DFT results

1. otherwise H-covered Si(001)-2×1, band of the bend of CH bonded to C and Si (the highest in wavenumber of 3 such; one mode per cell) at the reacting site after the step C2H2(g) → C2H2* (at the two atoms of one dimer (bare Si and bare Si)), 2.4 nm² cell: PBEsol (remark: the product may have lower forms) harmonic wavenumber 1194 cm-1
2. 4H-SiC (P63mc), As on Si's site next to C on Si's site, 4H polytype, charge +1, C1 symmetry, local vibrational mode: the 3rd highest of 6 found about its light atoms, mostly of atoms other than the defect's C, in a phonon gap: PBEsol at r2SCAN's lattice (remark: its lab check passed, but had no case like this; the defect has a further local mode, which wasn't calculated) harmonic wavenumber 695 cm-1
3. rhombohedral LaAlO3 (R-3c), interstitial H, charge +1, C1 symmetry, local vibrational mode: the 3rd highest of 3, a bend or wag of H across its bond to O: HSE06 at r2SCAN's lattice harmonic wavenumber 1000 cm-1
4. α-cristobalite SiO2(101) with 4.9 single silanols per nm², band of the antisymmetric Si-O stretch of O bonded to two Si (one mode per cell) at the reacting site after the step O-H* + SiH2I2 → O-SiH2I* + HI, 1.6 nm² cell: PBEsol (remark: such values missed their lab check in r2SCAN+rVV10; the product may have lower forms) harmonic wavenumber 1140 cm-1